RPBE//rev-vdW-DF2 run on bond-breaking step that turns adsorbed SiH3Cl into adsorbed SiH2Cl plus hydrogen adatom on Co/Si-terminated CoSi2(110) (remark: not checked against measurements) finished: ΔE of reaction with adsorbates at infinite separation = -0.81 eV
DD-r2SCAN run on β-Si3N4, O replacing N, on the N site with 3 Si neighbours at a mean 1.74 Å, net spin 1 μB at charge -2 and 0 μB at charge -3, in a metastable form at charge -3 (remark: it has rearranged away from the named sites; one charge is never the lowest (negative U)) finished: generalised configuration coordinate offset ΔQ between the -2 and -3 charge states = 1.79 amu^½ Å, largest shift in atomic position between the relaxed -2 and -3 charge states = 0.18 Å
r2SCAN+rVV10 run on Nd-doped monoclinic ZrO2 (P21/c) with Nd on 6.25% of cation sites and charge-compensating vacancies on 1.56% of O sites, stress-free, one quasi-random Zr30Nd2O63 cell finished: lattice parameter β of the monoclinic cell = 98.7 °, volume per cation = 35.50 Å3
ωB97M-V//ωB97X-D3(BJ) run on ionizing electron–Sn(SH)2 collision producing Sn(SH) + SH⁺ + 2e in the gas phase (remark: not checked against measurements) finished: 0 K thermochemical threshold energy = 13.46 eV
PBE0-D3(BJ) run on gas-phase reaction CoCl2 + SiH4 → CoHCl + SiH3Cl finished: absolute wavenumber of the transition state's imaginary normal mode = 184 cm^-1, r‡(Si···H), breaking = 1.724 Å, r‡(Co···Cl), breaking = 2.246 Å, forming Co-H bond length in the transition state = 1.653 Å, forming Cl-Si bond length in the transition state = 2.373 Å
PBE0-D3(BJ)//ωB97X-D3(BJ) run on electron-impact cracking of GaCl(NH2)2 gas to Ga(NH2)2⁺ + Cl + 2e⁻ (remark: not checked against measurements) finished: 0 K thermochemical threshold energy = 11.13 eV
DFT-PBEsol run on LuPt (space group Pnma), r2SCAN structure, axes b < c < a finished: Sharvin conductance per unit area through the (111) plane = 0.507 ×10¹⁵ S/m²
rev-vdW-DF2//r2SCAN+rVV10 run on bare monoclinic ZrO2(-111), reaction Hf(NEtMe)4 → Hf(NEtMe)3* + NEtMe* (dissociative adsorption), 1.33 nm² cell (remark: not checked against measurements; a more strongly bound state lies off this path) finished: energy of adsorption before reaction, with negative values for bound states = -2.81 eV
PBE0-D3(BJ) on r2SCAN+rVV10 geometries run on a-C:H with 36 at.% H (modeled as C96H54), reaction C=C + HF → C(F)-CH of one molecule with one C=C bond, mean over 3 typical bonds (remark: the same calculation in r2SCAN+rVV10 missed its lab check on reaction energies; the glass is a bond-switching model) finished: ΔE_rxn (vs. free molecule + empty glass, negative = favourable) = 0.22 eV
ωB97M-V//ωB97X-D3(BJ) run on gas-phase dissociation GeHEt2 → GeEt2 + H (remark: not checked against measurements) finished: D_0 = 2.26 eV
ωB97M-V/SMD//B3LYP-D4 run on oxidation of the silicon–hydrogen bond of SiH2F-H with H2O2 in aqueous medium, 3 further explicit waters, etchant at 1 mol/L, multistep oxidation (remark: this method missed its lab check; the change with temperature is unreliable) finished: ΔG‡ at 80 °C (maximum rise in G from the reactants or any prior minimum) = 110.0 kJ/mol, decadic logarithm of the Eyring–Polanyi rate per bond in s⁻¹ at 80 °C with etchant at 1 mol dm⁻³ = -3.4
a collision-limit estimate on ωB97M-V//PBE0-D3(BJ) run on gas-phase reaction WCl5(CO) → WCl5 + CO (remark: not checked against measurements; spin-orbit coupling is treated only roughly; at the collision or kT/h limit) finished: upper bound on log10(k∞/s⁻¹) at 200 °C = 13.0, upper bound on log10(k∞/s⁻¹) at 300 °C = 13.1, upper bound on log10(k∞/s⁻¹) at 400 °C = 13.1
CCSD(T)//ωB97X-D3(BJ) run on electron-impact cracking of TeO2Br2 gas to TeOBr2⁺ + O + 2e⁻ (remark: not checked against measurements) finished: 0 K thermochemical threshold energy = 12.28 eV
DFT (LDA) run on Zn/Hf co-substituted wurtzite AlN with cation-site fractions of 12.5% Zn and 12.5% Hf, stress-free, one quasi-random Al36Zn6Hf6N48 cell (remark: the same calculation in r2SCAN+rVV10 missed its lab check) finished: piezoelectric coupling coefficient k_t^2 = 15.8 %
PBE0-D3(BJ) run on gas-phase reaction SnMe3(NEtMe) → SnMe3 + NEtMe finished: d_reactant(Sn-N), leaving ligand = 2.056 Å, total Mayer-Wiberg bond order to the leaving ligand = 0.78, compliance-based force constant of the bond that breaks = 241 N/m, Bader charge of the leaving ligand in the reactant = -0.57 e, ΔE_elec for dissociation into unrelaxed fragments = 266 kJ/mol
HSE06 ΔSCF on r2SCAN+rVV10 geometries run on bare MgO(100), surface Mg atom (bonded to 5 O, and to Cl of the adsorbate; 0.1 Å above the adsorbate-free surface's top heavy atom; one of 2 alike) beside intact adsorbed SiH2Cl2, coverage 0.71 per nm² (remark: its lab check passed, but had no case like this; a bond of the surface opens) finished: Mg 2p3/2 CLS relative to the substrate component = 0.76 eV